Calculations on the initial uptake of bis(cyclopentadienyl)cobalt after the inhibitor bis(dimethylamino)dimethylsilane (100 Pa; a layer with a one-molecule gap in each cell wherever it stays, which leaves Co(0001) with none) on bare Co(0001) versus amorphous SiO2 with 4.1 OH per nm² (precursor at 10 Pa) with transition-state theory on rev-vdW-DF2//r2SCAN+rVV10 (no better than guessing on published processes) (remark: this method missed its lab check on sticking probabilities; first steps on ideal surfaces, not a film's selectivity; one patch of a glass that a learned potential made; the slab has a lower form; this approach missed its lab check on selectivity; uptake on Co(0001) may be too high; uptake on SiO2 is rough) yield a log10[uptake rate on Co(0001) / uptake rate on SiO2] at 150 °C of 14.0 and a log10[uptake rate on Co(0001) / uptake rate on SiO2] at 250 °C of 12.3.